Computed values

Crystal; Space group; System; Theory; Remark; Ionization potential (IP) [eV]
BaSiTe3; P-1, triclinic; (001) surface, d_slab = 7.9 Å; vdW-DF2; -; 5.36
ScSbSe2Te; -; neutral Te vacancy (V_{Te}) (next to 3 Sb) in a sheet, cell size N_atoms = 30; r²SCAN+rVV10; doubtful; 5.02
HgNO3I; Pnma, orthorhombic; two-dimensional structure, 2L; DFT (LDA); -; 6.54
MgC2; -; (110) slab, thickness of about 14 Å, with substitution of the outermost C by Ge; DFT (LDA); -; 5.47
Fr4RbBr5; Immm; (001) surface, 12.8 Å film; hybrid DFT (HSE06); -; 6.09
BiAsSe3; -; two-dimensional structure; HISS+SOC; doubtful; 6.16
K2NaCrF6; Fm-3m; (110) surface, 8.8 Å film; hybrid DFT (HSE06); -; 7.00
K2NaScF6; -; (100) slab, thickness of about 12 Å, with substitution of the outermost F by Br; DFT (r2SCAN); -; 7.57